Within rev-vdW-DF2, AlC2N3 (space group Ama2) is found to have a magnetic moment of 0.00 μB per atom.
Ag2Mo2O7 (space group P21) was studied in r2SCAN+rVV10, where its magnetic moment equals 0.00 μB per atom.
Cs3VO4 (space group I-43m) was studied in r2SCAN+rVV10, where its magnetic moment equals 0.00 μB per atom.
Within r2SCAN+rVV10, Li3NbSe4 (space group Pmn21) is found to have a magnetic moment of 0.00 μB per atom.
BrHIRb (space group R3m) was studied in r2SCAN+rVV10, where its magnetic moment equals 0.00 μB per atom.
Within hybrid DFT (HSE06), AsCaNbSe (space group P63mc) is found to have a magnetic moment of 0.00 μB per atom.
Within DFT (r2SCAN), Sc2Zr5Cd9 (space group P4/mmm) is found to have a magnetic moment of 0.08 μB per atom.
O7SiTiY2 (space group Pm) was studied in DFT (r2SCAN), where its magnetic moment equals 0.00 μB per atom.
Within DFT (r2SCAN), Be2CoCu (space group Fm-3m) is found to have a magnetic moment of 0.00 μB per atom.
Within DFT (r2SCAN), Lu2O5Zr (space group I-4m2) is found to have a magnetic moment of 0.00 μB per atom.
Nb2O4Sr (space group Pbcm) was studied in DFT (r2SCAN), where its magnetic moment equals 0.00 μB per atom.
Within DFT (PBEsol), F6Hg2Sn (space group P-1) is found to have a magnetic moment of 0.00 μB per atom.
SmCuS2 (space group P21/c) was studied in DFT (r2SCAN) (remark: 4f moments left out), where its magnetic moment equals 0.00 μB per atom.
CsVB2O6 (space group Cc) was studied in DFT (r2SCAN), where its magnetic moment equals 0.00 μB per atom.
H6RuSr2 (space group Fm-3m) was studied in DFT (r2SCAN), where its magnetic moment equals 0.00 μB per atom.
OOsPPa (space group P4/nmm) was studied in DFT (r2SCAN), where its magnetic moment equals 0.00 μB per atom.
AuCd2F6Nb (space group P-31m) was studied in vdW-DF3-opt2, where its magnetic moment equals 0.00 μB per atom.
zinc-blende CdTe (space group F-43m) was studied in hybrid DFT (HSE06), where its magnetic moment equals 0.00 μB per atom.
Within DFT (r2SCAN), Ba2O7Sn2Sr (space group I4/mmm) is found to have a magnetic moment of 0.00 μB per atom.
Within DFT (r2SCAN), L10 InMg is found to have a magnetic moment of 0.00 μB per atom.
Within r2SCAN+rVV10, Cs2BiCuBr6 (space group Fm-3m) is found to have a magnetic moment of 0.00 μB per atom.
Within hybrid DFT (HSE06), Li4ScTeBr5 (space group C2/m) is found to have a magnetic moment of 0.00 μB per atom.
Within DFT (PBEsol), Hf2LiN4Sc (space group I-4m2) is found to have a magnetic moment of 0.00 μB per atom.
Within r2SCAN+rVV10, CCl2ThY (space group P3m1) is found to have a magnetic moment of 0.00 μB per atom.
Within r2SCAN+rVV10, KSnTaS5 (space group P1) is found to have a magnetic moment of 0.00 μB per atom.
CsRh3PbS2 (space group R-3m) was studied in DFT (r2SCAN), where its magnetic moment equals 0.00 μB per atom.
Within DFT (r2SCAN), Dy3GaO6 (space group Cmc21) (remark: 4f moments left out) is found to have a magnetic moment of 0.00 μB per atom.
Within DFT (r2SCAN), Nb3ReRu2 (space group P-3m1) is found to have a magnetic moment of 0.00 μB per atom.
LiOH (space group P4/nmm) was studied in rev-vdW-DF2, where its magnetic moment equals 0.00 μB per atom.
LuNiSi3 (space group Cmmm) was studied in DFT (r2SCAN), where its magnetic moment equals 0.00 μB per atom.
InP2Se6Y (space group P21) was studied in DFT (r2SCAN), where its magnetic moment equals 0.00 μB per atom.
K3Zn2F7 (space group I4/mmm) was studied in DFT (r2SCAN), where its magnetic moment equals 0.00 μB per atom.